## zinc-blende BP, substitutional Cl impurity at the P site (Cl_P), q = +2
GGA-PBEsol results
remark: from a small supercell, whose images affect the defect strongly
Cl–B interatomic distance (4 closest B neighbours): 2.15 angstrom
radial force constant kr between Cl and each of its 4 nearest B neighbours: -1.6 eV/Å²

## cubic BAs [F-43m], Cl on As's site, neutral, 2 unpaired electrons
GGA-PBEsol results
remark: from a small supercell, whose images affect the defect strongly
Cl–B interatomic distance (2 closest B neighbours): 1.97 angstrom
radial force constant kr between Cl and each of its 2 nearest B neighbours: 2.0 eV/Å²
d(Cl–B) for the 3rd nearest B atom: 2.62 angstrom
Cl–B stretching force constant for the 3rd nearest B atom: 0.5 eV/Å²
Cl–B distance (4th nearest B atom): 2.65 angstrom
bond-stretching force constant k between Cl and its 4th closest B atom: 1.9 eV/Å²